DFT results

platinum dialuminide (PtAl2) [No. 225], complex of one Al atom on an Pt site and one Pt vacancy; DFT (r2SCAN) (remark: not checked against measurements; a lower path may exist); migration volume: -0.7 Å³; Vineyard attempt frequency: 16 THz; magnitude of the saddle's imaginary frequency: 1.1 THz
Al2Lu [No. 227], Vac(Al) defect; DFT (r2SCAN) (remark: not checked against measurements); migration volume: 2.1 Å³; Vineyard attempt frequency: 8.1 THz; magnitude of the saddle's imaginary frequency: 4.2 THz
zirconium disilicide (ZrSi2) [No. 63], Vac(Si) defect; DFT (r2SCAN) (remark: not checked against measurements); migration volume (along a): 3.5 Å³; Vineyard attempt frequency (along a): 34 THz; magnitude of the saddle's imaginary frequency (along a): 4.3 THz
CaSi [Cmcm], Ca-Si divacancy; DFT (r2SCAN) (remark: not checked against measurements; a lower path may exist; uses lower magnetic states in which it wasn't relaxed); migration volume (along a): -0.5 Å³; Vineyard attempt frequency (along a): 610 THz; magnitude of the saddle's imaginary frequency (along a): 3.6 THz
yttrium monosilicide (YSi) [No. 63], Y(i) defect; DFT (r2SCAN) (remark: not checked against measurements); migration volume (along a): 8.9 Å³; Vineyard attempt frequency (along a): 3.4 THz; magnitude of the saddle's imaginary frequency (along a): 1.3 THz
ruthenium monoaluminide (RuAl) [No. 221], Ru(i) defect; DFT (r2SCAN) (remark: not checked against measurements; uses lower magnetic states in which it wasn't relaxed); migration volume: 0.1 Å³; Vineyard attempt frequency: 5.6 THz; magnitude of the saddle's imaginary frequency: 1.2 THz
niobium disilicide (NbSi2) [No. 180], niobium–silicon divacancy; DFT (r2SCAN) (remark: not checked against measurements; a lower path may exist); migration volume (in the basal plane): -2.7 Å³; Vineyard attempt frequency (in the basal plane): 290 THz; magnitude of the saddle's imaginary frequency (in the basal plane): 3.4 THz
rhodium monosilicide (RhSi) [No. 62], Vac(Rh) defect; DFT (r2SCAN) (remark: not checked against measurements; a lower path may exist); migration volume (along b): 5.6 Å³; Vineyard attempt frequency (along b): 71 THz; magnitude of the saddle's imaginary frequency (along b): 2.3 THz
dihafnium silicide (Hf2Si) [No. 140], complex of one Hf atom on an Si site and one Si vacancy; DFT (r2SCAN) (remark: not checked against measurements); migration volume (along c): 6.0 Å³; Vineyard attempt frequency (along c): 93 THz; magnitude of the saddle's imaginary frequency (along c): 5.6 THz
gold dialuminide (AuAl2) [No. 225], Al(i) defect; DFT (r2SCAN) (remark: not checked against measurements); migration volume: 5.8 Å³; Vineyard attempt frequency: 3.9 THz; magnitude of the saddle's imaginary frequency: 3.3 THz
pentatungsten trisilicide (W5Si3) [No. 140], W(i) defect; DFT (r2SCAN) (remark: not checked against measurements; its lowest form is W on Si's site plus Si interstitial; a lower path may exist); migration volume (along c): 3.8 Å³; Vineyard attempt frequency (along c): 4.6 THz; magnitude of the saddle's imaginary frequency (along c): 2.6 THz